First-principles data

crystal & symmetry & method & remark & formation energy [eV/atom] \\
\hline
PdMgSrSi$_{2}$ & I-4m2, tetragonal & HSE06 & - & -0.59 \\
Ga$_{5}$P$_{2}$As$_{2}$Sb & R3m, rhombohedral & r²SCAN & - & -0.39 \\
Zr$_{2}$GeSiO$_{8}$ & C2/m, monoclinic & r2SCAN+rVV10 & - & -2.93 \\
Mg2ScAg & P4mm & SCAN+rVV10 & doubtful: it includes the strain energy of another functional's geometry & -0.19 \\
SnPb$_{2}$S$_{3}$ & Immm, orthorhombic & PET-MAD-S 1.6 (machine-learned potential) & - & -0.61 \\
ZnAgTi$_{4}$ & P4/mmm, tetragonal & PBEsol & - & -0.13 \\
Fr$_{3}$TeSe & P-6, hexagonal & PBEsol & - & -0.93 \\
AlGaInBP$_{4}$ & I-4, tetragonal & SOGGA & doubtful: it includes the strain energy of another functional's geometry & -0.23 \\
SnYLa$_{2}$ & P4/mmm, tetragonal & r²SCAN & - & -0.52 \\
Ag$_{2}$ZrHf & P4mm, tetragonal & rev-vdW-DF2 & - & -0.13 \\
AlAu$_{2}$Ta & P6$_{3}$/mmc, hexagonal & HSE06 & - & -0.01 \\
GaAl$_{2}$In$_{2}$P$_{4}$As & Imm2, orthorhombic & PBEsol & - & -0.37 \\
Ru$_{3}$Ta$_{2}$Sc & P4/mmm, tetragonal & optB88-vdW & doubtful: it includes the strain energy of another functional's geometry & -0.55 \\
In$_{4}$AuPdSc$_{6}$ & I4/mmm, tetragonal & PBEsol & - & -0.62 \\
CuSnSb2 & Cmmm & r²SCAN & - & 0.16 \\
AlB$_{5}$P$_{5}$As & Pm, monoclinic & PET-OMat-S (machine-learned potential) & - & -0.20 \\
ZnRh$_{4}$Mg$_{2}$Si & P4/mmm, tetragonal & WC & doubtful: it includes the strain energy of another functional's geometry & -0.63 \\
strontium indate & Fd-3m, cubic & BLYP & doubtful: it includes the strain energy of another functional's geometry & -2.00 \\
Ac$_{4}$SeS$_{3}$Br$_{4}$ & I-42m, tetragonal & PBEsol & - & -2.21 \\
SrCd2F6 & P-31m & HSE06 & - & -2.87 \\
ZnAuAgSiSe$_{4}$ & I-4, tetragonal & r2SCAN-L & - & -0.31 \\
AlZnZr$_{2}$ & Pmmm, orthorhombic & r²SCAN & - & -0.39 \\
Ga$_{2}$CuLiSe$_{4}$ & I-4, tetragonal & PBEsol & - & -0.67 \\
MgPd$_{2}$Sc$_{3}$ & P4/mmm, tetragonal & PET-OMat-S (machine-learned potential) & - & -0.61 \\
In$_{2}$Mg$_{2}$IBr$_{3}$Cl$_{2}$ & Fmmm, orthorhombic & HSE06 & - & -1.29 \\
Al$_{3}$InP$_{2}$As$_{2}$ & Cmm2, orthorhombic & r²SCAN & - & -0.60 \\
AgAlSiO4 & I-4 & r²SCAN & - & -2.50 \\
Sc4La & I4/m & PBEsol & - & 0.07 \\
CuCdY & I4mm, tetragonal & HSE06 & - & -0.20 \\
NbHfC$_{2}$ & R3m, rhombohedral & PET-OMat-S (machine-learned potential) & - & -0.55 \\
Rb$_{5}$ClI$_{4}$ & Immm, orthorhombic & LDA & doubtful: it includes the strain energy of another functional's geometry & -1.81 \\
AlScCO & R-3m, rhombohedral & MS0 & doubtful: it includes the strain energy of another functional's geometry & -1.88 \\